First-principles data

[r2SCAN+rVV10 on r2SCAN geometries] Al (Fm-3m), cleavage through a sheet of Ga on Al sites in the (111) plane, 3.63 Ga per nm² or 1 per 4 primitive cells of the plane, neutral cell, cut between atomic planes 2.30 Å apart (remark: not checked against measurements): change in rigid work of separation per Ga atom relative to the pure crystal = -0.24 eV, critical stress σc for rigid cleavage, estimated at the r²SCAN peak-stress opening = 12.8 GPa, estimated change in peak cohesive stress (σ_max − σ_max,pure)/σ_max,pure at the r2SCAN peak-traction opening = -8.4 %
[transition-state theory on optB88-vdW//r2SCAN+rVV10] a-SiO2 (4.1 OH/nm²), reaction [C2H3O2]* + HfCp2Me2 → Me* + [C2H3O2]Hf(C5H5)2Me (HfCp2Me2 = bis(cyclopentadienyl)dimethylhafnium) at a full inhibitor layer of acetic acid (bound by AcOH + OH* → C2H3O2* + H2O; 3.4 per nm²), 1.45 nm² supercell, gas pressure 10 Pa (remark: not checked against measurements; a higher saddle may lie on the way; an unconfirmed saddle; one patch of a glass that a learned potential made; the separated products may be too high; the slab has a lower form; with estimated vibrations): log10 of the net rate per site in s⁻¹ at 150 °C, for this reaction in the absence of competing ones = -4.4, log10 of the net rate per site in s⁻¹ at 250 °C, for this reaction in the absence of competing ones = -4.0, log10 of the net rate per site in s⁻¹ at 350 °C, for this reaction in the absence of competing ones = -3.6
[r²SCAN] Ge_Ga with added H near the a-Al2O3/a-InGa3Zn2O8 interface, 2.1 Å from interface 1 on the amorphous InGa3Zn2O8 side (remark: one site in one model; one charge is only metastable; the glass itself may hold the carrier; includes a wider rearrangement of the stack; the same calculation in HSE06 missed its lab check): defect level (+2/+1) above EV of a-InGa3Zn2O8 = 2.60 eV, defect level (+2/0) above EV of a-InGa3Zn2O8 = 1.94 eV
[r2SCAN with HSE06 band edges] C (Fd-3m), substitutional Y (Y(C)) (remark: not converged with the cell's size; less sure for a partly filled d or f shell; the host's gap may be too narrow; this method missed its lab check): E(+/0) - E_VBM = 1.16 eV, E_CBM - E(+/0) = 4.13 eV, E(0/-) - E_VBM = 2.48 eV, E_CBM - E(0/-) = 2.81 eV
[ωB97M-V//r2SCAN+rVV10] chlorinated monoclinic HfO2(-111) surface at a Cl coverage of 9.2 nm⁻², reaction Hf* + 4 Cl* + 4 HNMe2(g) → Hf vacancy + Hf(NMe2)4(g) + 4 HCl(g) at a top Hf atom (originally bonded to 4 O and 3 Cl), A = 1.31 nm² per surface cell (remark: r2SCAN+rVV10 missed its lab check on which materials etch; includes the strain of a crowded layer; may include a rearrangement of the surface): overall energy of reaction per atom etched = 5.73 eV
[r2SCAN+rVV10] SiH2(NEt2)2 adsorbed on bare Ru(0001), associative (non-dissociative) adsorption at 0.63 nm⁻² (remark: at best metastable, as a reacted form is lower in r2SCAN+rVV10): Q_Bader(adsorbate), net = 0.11 e, work function change upon adsorption = -1.00 eV
[RPBE] F at the Rh(111)/TaN(0001) coincidence interface with N-terminated WC-type TaN, one solute per 1.00 nm² of interface, lattice-matched at 16:13 surface cells with a 13.9° twist, mismatch strain of 1.5% and 1.5% taken up by TaN (remark: the same calculation in r2SCAN missed its lab check; an idealized interface, with no sites tried inside the TaN; the fracture surfaces are metastable): effect of solute on work of separation, per solute atom, Rice-Wang (positive = cohesion-enhancing, negative = embrittling), Rh-side fracture surface carrying the solute = -1.81 eV
[GGA-PBEsol] rutile GeO2 (P42/mnm), Ga on Ge's site, charge -1: d_Ga–O (4 nearest O) = 1.95 Å, k_stretch(Ga–O) for the 4 nearest O atoms = 5.8 eV/Å², gallium–oxygen separation for the 5th to 6th closest neighbouring oxygen atoms = 1.97 Å, Ga–O stretching force constant for the 5th to 6th nearest O atoms = 4.3 eV/Å²
[r²SCAN] non-crystalline InGaZnO4 formed by cooling at 270 kelvin per picosecond, 14 O atoms (those within 4 Å of the defect) at an O vacancy (charge +2; the missing O was bonded to 3 In and 1 Zn; nearest metals In at 1.8 Å, Zn at 2.2 Å, In at 2.4 Å, In at 2.6 Å and Zn at 3.3 Å) (remark: not checked against measurements; a learned potential made the glass; includes a lasting rearrangement of the glass; without the cell's charged background, about 0.2 eV higher per unit of positive charge): mean O 1s binding energy shift in the initial-state approximation, relative to the same atoms without the defect = 0.21 eV
[RPBE//rev-vdW-DF2] reaction ScCl3* + Al* → ScCl2* + AlCl* on Al/Sc-terminated Al3Sc(111) precovered with 16.4 Al per nm², lateral cell area: 1.16 nm² (remark: the surface itself rearranges; the layer rearranges into a lower form than its reference; an adsorbed state may be short-lived): activation energy relative to the separately adsorbed reactants = 0.82 eV
[rev-vdW-DF2//r2SCAN+rVV10] Si(001) 2×1 surface without co-adsorbates, reaction SiHCl* → SiCl* + H* (decomposition of an adsorbed fragment; the group's H moves to a surface Si atom that is two bonds from its site) bridging the two atoms of one dimer (Si and Si), lateral cell area of 2.36 nm² (remark: not checked against measurements; the path was followed in a higher electronic state): reaction energy (ΔE_rxn) = -0.02 eV
[transition-state theory on rev-vdW-DF2//r2SCAN+rVV10] AlN(0001) with three NH2 and one NH3 per four surface Al atoms, reaction N-H* + SiMe2(NMe2)2 → N-SiMe2(NMe2)* + HNMe2 (SiMe2(NMe2)2 = bis(dimethylamino)dimethylsilane), 1.00 nm² supercell, gas pressure 10 Pa (remark: not checked against measurements; includes a surface proton's move; the polar slab has an unscreened field): Arrhenius activation energy for product desorption into the gas phase at 250 °C = 0.36 eV, log10 of the desorption rate constant of the gaseous product in s⁻¹ at 250 °C = 12.4
[scalar-relativistic Hartree-Fock] Xe + Os system (two neutral atoms in free space), lowest-lying state found, measured from the free-atom dissociation limit (remark: not checked against measurements): interaction energy at a separation of 0.9 Å = 527.0 eV, interaction energy at a separation of 1 Å = 338.3 eV, interaction energy at a separation of 1.1 Å = 220.7 eV
[r²SCAN] D022 Al3Hf(112) roughened by a half-monolayer strip of its own atoms between two straight steps, step separation ~11.1 Å, 116 Å² surface supercell (remark: not checked against measurements): fraction of reflected electrons with conserved in-plane wavevector = 0.32, electron band-switching probability on reflection = 0.31
[HSE] zinc-blende SiC, Mo substitutional on Si (Mo(Si)), charge-neutral, N↑ − N↓ = 2 (remark: from a small supercell, whose images affect the defect strongly): direction-independent on-site spring constant k of molybdenum = 21.7 eV/Å²
[RPBE] H* on clean Ir(111), adsorbate loading of 0.98 per nm² (remark: the same calculation in r2SCAN+rVV10 missed its lab check): adsorption energy (negative if bound) = -2.61 eV, E_ads (vs. ½ H2) = -0.32 eV
[RPBE//rev-vdW-DF2] [CH3][N]1[Si]2[N]([CH3])[C]12[CH3] adsorbed on Co(0001) (remark: the same calculation in rev-vdW-DF2 missed its lab check): formation energy (gas-phase reference states: CH4, NH3, SiH4, H2) = 4.15 eV
[PBEsol ΔSCF on r2SCAN geometries] hexagonal La2O3, Ge substitutional on La (Ge(La)), charge +1, atom: O with 1 Ge at 1.78 Å and 3 La at 2.59 to 2.80 Å, 1.8 Å from the defect (remark: such values missed their lab check): ΔEB(O 1s) relative to the same site in the perfect lattice = 1.18 eV, ΔEB(O 1s) relative to the perfect-crystal O site average = 1.31 eV
[RPBE on r2SCAN geometries] TaN (P-6m2), Co on N's site, rich limits set by the pure elements or spontaneous vacancies, ignoring other compounds (remark: not checked against measurements): solution energy of Co under Ta-rich conditions, relative to bulk Co = 5.32 eV, solution energy of Co under N-rich conditions, relative to bulk Co = 7.21 eV
[RPBE on rescaled PBEsol geometries] Pt (Fm-3m), free-standing 3.05 nm thick (110) film, 22 monolayers, 300 K, transport along [001] (remark: not checked against measurements): width-normalized ballistic conductance = 63.8 G₀/nm, Sharvin conductance per unit cross section GSh/A = 1.59 ×10¹⁵ S/m², per-area ballistic conductance ratio (G/A)/(G/A)_bulk = 0.773, relative conductivity σ/σ_bulk (constant-τ approximation, same τ for both) = 0.576
[r2SCAN+rVV10] wurtzite GaN alloyed with Mg and Ge at 4.17% and 4.17% of the cation sites, respectively, stress-free, Ga44Mg2Ge2N48 SQS supercell, one configuration (remark: this method missed its lab check): high-frequency dielectric constant perpendicular to the c axis = 5.35, out-of-plane optical dielectric constant (parallel to c) = 5.51
[r2SCAN+rVV10] Ca-substituted polar orthorhombic Hf0.5Zr0.5O2 with Ca on 3.12% of cation sites and 1.56% of the O sites vacant to compensate it, (001)-oriented film at 0% biaxial strain, single Zr16Hf15CaO63 special quasirandom structure: density ρ = 7.988 g cm⁻³, effective IR-active phonon frequency = 304 cm-1
[rev-vdW-DF2] N on S's site in free-standing monolayer MoS2 (2H) under 2% biaxial tension (remark: not checked against measurements): formation energy of the neutral defect, referenced to N2 gas and α-S = 1.94 eV
[HSE] H_i near the a-HfO2/a-SiO2 interface, depth of 2.3 Å in amorphous SiO2 from interface 2, 1 O neighbor(s) in charge state +1, 1 Si neighbor(s) in charge state -1, EF = E_VBM of a-HfO2, referenced to molecular H2 (remark: one site in one model; not converged with the cell's size; not checked against measurements): defect formation energy in charge state -1 = 3.98 eV
[r2SCAN+rVV10//rev-vdW-DF2] elementary step NC(O)O* + * → NCO* + O* on Cu(111) (remark: the same calculation in rev-vdW-DF2 missed its lab check): activation barrier relative to the adsorbed reactant = 0.15 eV
[scalar-relativistic r2SCAN] Cl + Kr system (two neutral atoms in free space), energetically lowest electronic state obtained: relative energy E_rel of the second-lowest vs. the lowest electronic configuration found at 1.3 Å = 1 eV, relative energy E_rel of the second-lowest vs. the lowest electronic configuration found at 2.6 Å = 0.96 eV, relative energy E_rel of the second-lowest vs. the lowest electronic configuration found at 2.8 Å = 0.58 eV
[HSE] HfO2 (polar orthorhombic, No. 29) doped with Ta on 6.25% of cation sites and N on 3.12% of anion sites, σ = 0, Hf30Ta2O62N2 SQS (one configuration), monodomain, direction 1 = longest axis, direction 3 = +P defined from the fluorite structure (remark: not checked against measurements): e33 = -1.30 C/m2, e31 = -2.18 C/m2, e32 = -1.55 C/m2, e15 = -0.39 C/m2, e24 = 0.59 C/m2
[ωB97X-D3(BJ)] MoO2Br2···H2O reactant complex on the gas-phase addition pathway to MoO(OH)2Br2, spin-zero state: H–O distance (bond broken in the reaction) = 0.97 Å, Mayer bond order for the hydrogen–oxygen bond that undergoes cleavage in the reaction = 0.96, Mo–O separation for the bond created by the reaction = 2.40 Å, bond order (Mayer) of the Mo–O bond formed on going from reactants to products = 0.24, H–O separation for the bond created by the reaction = 3.53 Å, bond order (Mayer) of the H–O bond formed on going from reactants to products = 0.00
[ωB97M-V//ωB97X-D3(BJ)] removal of one neutral sulfur atom from gaseous WO2S⁻ to leave WO2⁻ (remark: not checked against measurements): 0 K dissociation energy = 5.88 eV
[r2SCAN on HSE06 geometries] bixbyite In2O3, S substitutional on O (S(O)), charge +1, spin 1/2, about C1 symmetry, nucleus: O with 4 In at 2.23 to 2.34 Å and 1 S at 2.38 Å, 2.38 Å from the atom with the most spin (remark: this charge is never the stable one; in a test radical the isotropic part was over 25% off the all-electron value): Fermi contact hyperfine coupling a_iso of ¹⁷O = -107 MHz, ¹⁷O dipolar hyperfine coupling T (A∥ = a_iso + 2T) = -61.1 MHz
[r2SCAN + Landauer transport] bcc Mo Σ9 (114)[1-10] symmetrical tilt grain boundary containing Ni, Mo-site substitution, solute areal density 1.19 nm⁻² (remark: this method missed its lab check on pure metals' clean boundaries): RA_doped − RA_clean = -0.019 fΩ m², specific resistance (resistance × area) = 0.872 fΩ m², mean electron reflection probability = 51.7 %, G/A (Landauer) = 0.5934 ×10¹⁵ S/m²
[rev-vdW-DF2] transfer of one oxygen atom from adsorbed MoO2(NH3) to the Mo/N-terminated β-Mo2N(001) surface to leave adsorbed MoO(NH3) (remark: this method missed its lab check): activation barrier relative to the adsorbed reactant = 1.47 eV